First-principles data

NiPd2Ag2 [P2/m, #10] was studied in LDA, where its density of states within about 0.4 eV of the Fermi level equals 1.002 states/eV per atom, its spin polarisation near the Fermi level equals -31.37 % and its largest spin moment on one atom equals 0.563 μB.